Computed values

Compound  Space group  System  Theory  Remark  Relative permittivity εr (electronic contribution, averaged over directions)  Static refractive index n(0) averaged over directions
MgCdZnTe₃  P3m1, No. 156  biaxial ε∥ = -0.5%, (0001) plane  DFT (PBE)  doubtful  7.652  2.766